| compound | space group | method | magnetization M [Bohr magnetons per atom] |
|---|---|---|---|
| Mg₂CdZnSe₄ (magnesium cadmium zinc selenide) | I4̄2m | r2SCAN+rVV10 | 0.0 |